SevenNet-0 (machine-learned potential) gives tetragonal Al2As3Ga3Sb2 in I-4m2, tetragonal an average volume per atom of 26.1 Å3/atom.
DFT (PBEsol) gives the (001) surface of In in I4/mmm (6.8 Å film) a nearest-neighbor distance averaged over all atoms of 3.253 Å and a separation of the film's two opposite outermost atomic planes of 4.435 Å.
DFT (PBEsol) gives the (100) surface of Cs2NF in Imm2 (7.4 Å film) a calculated lowest direct bandgap of 0.704 eV.
r2SCAN meta-GGA predicts that a neutral Sn-on-C antisite defect (Sn_C) (next to 4 Si) in tetragonal C5Si4Sn in I-4, tetragonal (pure-element reservoirs, 40-atom supercell) has an E_form of 7.01 eV.
DFT (PBEsol) predicts that an O dopant on a N site (O_N) in hexagonal BrNNa2 in P-6m2, hexagonal (1/8 substitution) has a near-Fermi-level density of states (DOS, window half-width ≈ 0.4 eV) of 0.323 states/eV per atom.
PBE+D3(BJ) gives Bi2Sb2SeTe5 in Cm a lattice constant a of 7.427 Å, a unit-cell edge length b of 4.288 Å and a unit cell dimension c of 19.94 Å.
r2SCAN+rVV10 predicts that the (100) surface of orthorhombic N2TiVW2 in Imm2, orthorhombic (8.4 Å thick) has a work function of 3.94 eV.
PET-OMAD-S (machine-learned potential) gives the (11-20) surface of TiAl in P-6m2 (8.6 Å film) a surface energy of 1.66 J/m2.